Simulation summary

According to r²SCAN, In4GeS8 (F-43m) has a magnetization M of 0.0 Bohr magnetons per atom.

According to r2SCAN+rVV10, trigonal Ca6Bi2S9 (P-3m1) has a magnetization M of 0.0 Bohr magnetons per atom.

According to r²SCAN, monoclinic CuAlGe2N4 (Pc) has a magnetization M of 0.0 Bohr magnetons per atom.

At the r²SCAN level, FeTi2O5 (Cmcm) shows a magnetization M of 0.0 Bohr magnetons per atom.

According to r²SCAN, cubic KBa3SiS3 (I-43m) has a magnetization M of 0.0 Bohr magnetons per atom.

According to r2SCAN+rVV10, monoclinic Cd3Te2Se (Cc) has a magnetization M of 0.0 Bohr magnetons per atom.

At the r²SCAN level, monoclinic Nb35ReN18 (Cm) shows a magnetization M of 0.0 Bohr magnetons per atom.

At the r²SCAN level, rhombohedral Ba3IrO6 (R-3c) shows a magnetization M of 0.0 Bohr magnetons per atom.

At the r²SCAN level, monoclinic Ru7Nb3O20 (P21/m) (remark: the magnetic order is undecided) shows a magnetization M of 0.0 Bohr magnetons per atom.

At the r2SCAN+D4 level, Al(TeO3)(OH) (P21/m) shows a magnetization M of 0.0 Bohr magnetons per atom.

According to r²SCAN, orthorhombic Nb6Ir2B9 (Fmmm) has a magnetization M of 0.0 Bohr magnetons per atom.

At the r²SCAN level, cubic MnRuTe (F-43m) shows a magnetization M of 1.0 Bohr magnetons per atom.